Simulation summary

HfAuIn (P-6m2), Ag substituting for Au, 1 in 12
functional: OFR2
remark: doubtful
DOS near E$_{F}$ (about ±0.4 eV): 0.484 states/eV per atom

ScTe (P6$_{3}$/mmc), substitutional Sb impurity at the Sc site (SbSc), 1-in-16 replacement
functional: DFT-PBEsol
DOS near E$_{F}$ (about ±0.4 eV): 0.651 states/eV per atom

wurtz-stannite Cu$_{2}$HgSiS$_{4}$, substitutional Te impurity at the Hg site (TeHg), 1-in-4 replacement
functional: MS-B86bl
total spin moment m$_{s}$ of the cell: 2 μB
maximum local spin moment: 0.484 μB

YIrO$_{5}$ (C2/c)
functional: DFT (r2SCAN)
DOS near E$_{F}$ (about ±0.4 eV): 0.555 states/eV per atom

Y$_{2}$PtAg (P4/mmm), (110) surface, film 5.0 angstroms in thickness
functional: DFT (r2SCAN)
remark: doubtful
DOS near E$_{F}$ (about ±0.2 eV): 0.871 states/eV per atom

AgCu$_{4}$Al$_{2}$ (I4/mmm), (100) surface, film 4.5 angstroms in thickness
functional: DFT-PBEsol
γ$_{surf}$: 1.70 J m⁻²

Ba2AgIn2 (C2/m)
functional: HISS
DOS near E$_{F}$ (about ±0.2 eV): 0.484 states/eV per atom

Ni2PTe2 (P63/mmc), sheet, 2 layers
functional: r2SCAN+D3(BJ)
DOS near E$_{F}$ (about ±0.2 eV): 0.492 states/eV per atom